{"formula": "NbGe2", "sg": "I4/mmm", "xc": "DFT-PBEsol", "C13 [GPa]": 78.57, "C33 [GPa]": 336.0, "C44 [GPa]": 157.1, "νH": 0.184, "longitudinal sound velocity vl (polycrystalline) [km/s]": 6.234, "speed of sound (shear waves, polycrystal) [km/s]": 3.880}
{"formula": "NiIr2W", "sg": "P4/mmm, tetragonal", "xc": "DFT-PBEsol", "C13 [GPa]": 261.1, "C33 [GPa]": 507.6, "C44 [GPa]": 158.2, "νH": 0.307, "longitudinal sound velocity vl (polycrystalline) [km/s]": 5.293, "speed of sound (shear waves, polycrystal) [km/s]": 2.793}